{"compound": "cubic MgTiNiRh", "space_group": "F-43m", "method": "r2SCAN", "number of electrons in occupied 3d states per Ti atom": 2.9, "barycentre of the filled part of the Ti 3d band referenced to the Fermi energy [eV]": -2.50, "number of electrons in occupied 3d states per Ni atom": 8.9, "barycentre of the filled part of the Ni 3d band referenced to the Fermi energy [eV]": -2.27, "number of electrons in occupied 4d states per Rh atom": 8.5, "barycentre of the filled part of the Rh 4d band referenced to the Fermi energy [eV]": -3.21}
{"compound": "AgPdSn2F11", "space_group": "C2/m", "method": "r²SCAN shifted to the HSE06 gap", "theoretical onset–gap separation (E_onset − E_gap) [eV]": 0.10, "direct absorption edge (α = 10 μm⁻¹) [eV]": 4.37, "α_direct at λ = 589 nm [per μm]": 0.00, "ideal solar cell efficiency for a 0.5 μm thick absorber with direct absorption only [%]": 9.1}
{"compound": "monoclinic TlCa2BiCl8", "space_group": "P2/m", "method": "r²SCAN shifted to the HSE06 gap+SOC", "n(0)": 1.90, "ion-clamped dielectric constant": 3.62, "refractive index at 589 nm": 1.97, "zero-frequency electronic birefringence Δn(0)": 0.015, "589 nm birefringence": 0.011, "direct absorption edge (α = 1 μm⁻¹) [eV]": 3.56}
{"compound": "orthorhombic CuHgPtO4", "space_group": "Imma", "method": "r2SCAN", "ΔEf [eV atom⁻¹]": -0.61}
{"compound": "triclinic FrSb2Se4", "space_group": "P-1", "method": "r²SCAN+rVV10", "principal EFG component Vzz at the Fr site [×10²¹ V/m²]": -11.8, "quadrupole asymmetry parameter for francium": 0.28}
{"compound": "Ni5PdTe8", "space_group": "F-43m", "method": "r2SCAN", "⟨q_Bader⟩(Ni) [e]": 0.10, "⟨q_Bader⟩(Pd) [e]": -0.27, "⟨q_Bader⟩(Te) [e]": -0.03}
{"compound": "tetragonal CaCu2Ga2", "space_group": "I4/mmm", "method": "r2SCAN", "400–700 nm absorption cross section per volume of a sphere in water in the small-particle limit [μm²/μm³]": 31, "700–1350 nm absorption cross section per volume of a sphere in water in the small-particle limit [μm²/μm³]": 4.3}
{"compound": "NiSn(SO4)2", "space_group": "C2/m", "method": "r²SCAN+U shifted to the HSE06 gap", "n(0)": 1.80, "ion-clamped dielectric constant": 3.23, "refractive index at 589 nm": 1.83, "zero-frequency electronic birefringence Δn(0)": 0.038, "589 nm birefringence": 0.037, "reciprocal dispersive power": 38}